Computed values

r2SCAN meta-GGA run on N2Ni5Pt (Cmmm) finished: D_calc = 10.53 g/cc, energy relative to competing phases = 75 meV per atom, cohesive energy per atom = 4.79 eV per atom, density of states at the Fermi level = 0.92 per eV per atom
r²SCAN+rVV10 run on SbSn4Te2 (R-3m) finished: E_form = -0.08 eV per atom
DFT (PBEsol) run on NaPt8 (P-3m1) finished: cell volume per atom = 15.0 Å^3/atom
HSE06 hybrid DFT run on BaGeMg (P4/nmm) finished: theoretical energy band gap = 0.00 eV
r²SCAN+U+rVV10 run on CaMg7Ni2O10 (C2/m) finished: bulk modulus = 169 GPa
r²SCAN+rVV10 run on Ge2Pd6Te (Pnma) finished: total magnetic moment per atom = 0.00 Bohr magnetons per atom
r2SCAN meta-GGA run on RbCuGeS3 (C2/c) finished: cell volume per atom = 23.7 Å^3/atom
r²SCAN+rVV10 run on Bi4NaS7 (P-3m1) (remark: the magnetic order is undecided) finished: largest atom-resolved magnetic moment = 0.16 Bohr magnetons, saturation magnetic polarisation Js = 0.03 T, modulus of the electron spin polarization P(EF) = 13 %, energetic preference for ferromagnetism over the lowest-lying alternative ordering = 0.0 meV per magnetic atom